Computed values

Formula, Space group, System, Theory, Remark, Energy difference ΔE with respect to the Pmm2 arrangement having 60% dissimilar-atom pairs [meV atom⁻¹]
InGaAlN3, P-4m2, Pmm2 order with 40% unlike pairs, DFT-PBEsol, doubtful: a label or description may not fit the structure that was computed, 3.380